* amorphous In-Ga-Zn oxide (In:Ga:Zn = 1:1:4), Ga atom (with a share of the trapped electrons; neighbours O at 1.84, 1.86 and 1.90 Å; nearest metal Zn at 2.51 Å; 1.63 Å from the defect) at an O vacancy (charge 0; the missing O was bonded to 1 Ga and 2 Zn; nearest metals Zn at 1.5 Å, Ga at 1.6 Å, Zn at 1.8 Å, Zn at 3.4 Å and In at 3.6 Å): HSE06 on r²SCAN geometries (remark: such values missed their lab check; a learned potential made the glass) nuclear quadrupole coupling constant C_Q of ⁷¹Ga 14.7 MHz, electric field gradient asymmetry parameter 0.84
* polar orthorhombic (Pca21) HfO2 with Gd on 12.5% of the cation sites, Ge on 6.25% of the cation sites and compensating vacancies on 3.12% of the O sites, stress-free, one quasi-random Hf26Gd4Ge2O62 cell, single domain, axis 1 the long one and 3 along the polarization as counted from fluorite: PBEsol (remark: not checked against measurements) 33 component of the piezoelectric stress tensor e -0.67 C/m2, 31 component of the piezoelectric stress tensor e -0.14 C/m2, 32 component of the piezoelectric stress tensor e -0.75 C/m2, 15 component of the piezoelectric stress tensor e 0.35 C/m2, 24 component of the piezoelectric stress tensor e 0.99 C/m2
* Zn-Hf co-doped wurtzite GaN with 16.7% Zn and 16.7% Hf on the cation sites, (0001) monodomain film, in-plane biaxial strain -2%, a single quasi-random Ga$_{32}$Zn$_8$Hf$_8$N$_{48}$ configuration: r²SCAN+rVV10 (remark: this method missed its lab check) effective thin-film piezoelectric coefficient d$_{33}$,f (substrate-clamped, along the surface normal) 2.99 pm/V
* β-Si$_3$N$_4$(0001) substrate with 6.0 OH sites/nm² and 6.0 NH sites/nm², ordered monolayer of the silanetriol C8H20O3Si (O-H* + R-Si(OH)3 → O-Si(OH)2R* + H2O, R = octyl), molecular coverage 4 nm⁻², 2 per periodic cell: optB88-vdW on rev-vdW-DF2 geometries (remark: this kind of calculation missed its lab check; such changes were mostly too negative; the silanes aren't cross-linked) coating-induced work function change Δφ from the vacuum level shift under flat-band conditions -1.54 eV